Calculated properties

* Mo/Al(111) surface alloy with 0.25 ML Mo in the top layer: DFT-PBEsol (remark: the added element's arrangement is assumed) d-band center ε$_{d}$ (top-layer Mo, vs. E$_{F}$) -0.06 eV